r2SCAN+rVV10 with HSE06 band edges predicts that the Cr(110)/BaO-ended BaSnO<sub>3</sub>(001) interface (remark: the interface didn't stay intact) has a Φ<sub>Bn</sub> of -0.99 eV.
DFT-r2SCAN gives amorphous SiO2/largely crystalline HfO2 with an oxide layer of 75% Pb and 25% V (remark: a learned potential made the glass) a V<sub>th</sub> shift of -0.784 V, a Δt (thickness added to the stack) of 3.214 Å and an energy per cation with respect to the bulk crystalline oxide of -0.501 eV.
r2SCAN+rVV10 gives the Pb(111)/TaN-ended ε-TaN-type TaN(0001) interface a W<sub>sep</sub> of 1.06 J m-2, an interfacial work of adhesion (bounded above by 2γ of the metal) of 0.93 J m-2, a contact angle of 0 deg and an interfacial distance of 2.53 Å.
r2SCAN+rVV10 with HSE06 band edges gives the Rh(001)/CaMoO<sub>4</sub>(001) interface a Φ<sub>Bn</sub> of 1.03 eV.
r2SCAN+rVV10 predicts that tetragonal Hf<sub>3</sub>Te<sub>2</sub>(001)/HfO<sub>2</sub>(010) (Pbca) (remark: this method failed a lab check: work of separation) has a W<sub>sep</sub> of 0.50 J m-2.
HSE06 with spin–orbit coupling gives an AlAs<sub>1−x</sub>P<sub>x</sub> (x = 0.75)/In<sub>x</sub>Al<sub>1−x</sub>P (x = 0.3125) heterostructure (substrate: In<sub>0.3125</sub>Al<sub>0.6875</sub>P(001)) a band offset CBM(In<sub>0.3125</sub>Al<sub>0.6875</sub>P) − CBM(AlAs<sub>0.25</sub>P<sub>0.75</sub>) of 0.209 eV, a band offset VBM(AlAs<sub>0.25</sub>P<sub>0.75</sub>) − VBM(In<sub>0.3125</sub>Al<sub>0.6875</sub>P) of 0.006 eV, a theoretical band gap E<sub>g</sub> of AlAs<sub>0.25</sub>P<sub>0.75</sub> of 1.971 eV and a theoretical band gap E<sub>g</sub> of In<sub>0.3125</sub>Al<sub>0.6875</sub>P of 2.186 eV.
r2SCAN+rVV10 gives tetragonal Bi<sub>2</sub>OS<sub>2</sub>(001)/hexagonal Al<sub>5</sub>C<sub>3</sub>N(0001) a W<sub>sep</sub> of 0.54 J m-2, a shortest film–substrate distance of 2.66 Å and an interface dipole barrier of 0.07 eV.
DFT-r2SCAN gives the amorphous Ti<sub>0.6</sub>Mg<sub>0.4</sub>O<sub>1.6</sub>/GaN interface (remark: a learned potential made the glass) a gate dielectric density of 3.308 g cm⁻³ and a relative permittivity of the insulating film at optical frequencies of 4.032.